r²SCAN+rVV10 gives Cs2SnSeS2 (C2/m) a second-order elastic constant C44 of 3.2 GPa, a second-order elastic constant C55 of 11.1 GPa, a second-order elastic constant C66 of 2.5 GPa, a second-order elastic constant C15 of 6.2 GPa, a second-order elastic constant C25 of 0.0 GPa and a second-order elastic constant C35 of -3.4 GPa.

r²SCAN+U+rVV10 predicts that CsTiCl3 (C2/m) has a second-order elastic constant C11 of 37.1 GPa, a second-order elastic constant C12 of 12.4 GPa, a second-order elastic constant C13 of 8.4 GPa, a second-order elastic constant C22 of 38.0 GPa, a second-order elastic constant C23 of 8.0 GPa and a second-order elastic constant C33 of 49.6 GPa.